First-principles data

Task: estimate the GGA-PBEsol result for the neutral point defect V_W (next to 4 Ta and 4 W) in W₂TaTi (F-43m) (relative to the pure elements, supercell of 32 atoms).
Answer: E_f 3.78 eV

Task: estimate the r²SCAN+rVV10 result for a neutral S interstitial in Ni6AgS8 (R-3) (30-atom cell, from the pure elements) (remark: doubtful: it includes the strain energy of another functional's geometry).
Answer: E_f 1.24 eV

Q: What does rMS-RPBEl give for the neutral point defect Cd_Te (site 2 of 7) in HgCd₆Te₇ (R3m) (relative to the pure elements, supercell of 42 atoms) (remark: doubtful: it includes the strain energy of another functional's geometry)?
A: The E_f is 2.94 eV.

Task: estimate the r²SCAN result for the neutral point defect Co_Pt in PtCo₂ (Pnma) (24-site supercell, μ_Co at the Co-rich limit).
Answer: E_f 0.09 eV

Task: estimate the N12 result for a neutral Tl vacancy in TlTaF6 (R-3) (32-atom cell, from the pure elements) (remark: doubtful: it includes the strain energy of another functional's geometry).
Answer: E_f 4.52 eV

Q: What does HSE give for the neutral point defect Cᵢ in Y₈CP₃Se₃ (R-3m) (relative to the pure elements, supercell of 30 atoms) (remark: doubtful: it includes the strain energy of another functional's geometry)?
A: The E_f is -0.38 eV.

Q: What does GGA-PBEsol give for the neutral point defect S_Se (site 1 of 3) in Ge₂SSe (P3m1) (relative to the pure elements, supercell of 48 atoms)?
A: The E_f is -0.08 eV.

Task: estimate the HSE06+D3(BJ) result for the neutral point defect Teᵢ in Mo₄SSe₆Te (P3m1) (relative to the pure elements, supercell of 48 atoms) (remark: doubtful: it includes the strain energy of another functional's geometry).
Answer: E_f 1.99 eV

Task: estimate the GGA-PBEsol result for the neutral point defect Asᵢ in In₈P₆AsSb (Pm) (relative to the pure elements, supercell of 32 atoms) (remark: doubtful).
Answer: E_f 2.44 eV

Task: estimate the HSE result for the neutral point defect Cᵢ in Cu₁₂Ca (C2/m) (26-site supercell, μ_Ca at the Ca-rich limit) (remark: doubtful: it includes the strain energy of another functional's geometry).
Answer: E_f 2.58 eV

Q: What does LDA give for a neutral Ge-on-Ru antisite in RuCo3Ge3Si (R3) (32-atom cell, from the pure elements) (remark: doubtful: it includes the strain energy of another functional's geometry)?
A: The E_f is 2.90 eV.

Q: What does SCAN+rVV10 give for the neutral point defect Ta_Na (4-fold site) in sodium tantalate (Cmcm) (relative to the pure elements, supercell of 40 atoms) (remark: doubtful: it includes the strain energy of another functional's geometry)?
A: The E_f is 4.84 eV.

Task: estimate the PET-MAD-S 1.6 (machine-learned potential) result for a neutral Te-on-W antisite (next to 6 S) in W3MoS6Te2 (P-6m2) (36-atom cell, from the pure elements) (remark: doubtful: it includes the strain energy of another functional's geometry).
Answer: E_f 5.45 eV

Q: What does PET-MAD-S 1.6 (machine-learned potential) give for a neutral La vacancy in MgLa2Sn9 (P4/mmm) (24-atom cell, from the pure elements)?
A: The E_f is 2.90 eV.

Q: What does GGA-PBEsol give for the neutral point defect Laᵢ in Bi₈Zn₃La₄ (Fmm2) (relative to the pure elements, supercell of 30 atoms) (remark: doubtful)?
A: The E_f is 1.20 eV.

Q: What does r²SCAN give for a neutral Y vacancy in La2YLu3O9 (P3m1) (60-atom cell, from the pure elements)?
A: The E_f is 14.11 eV.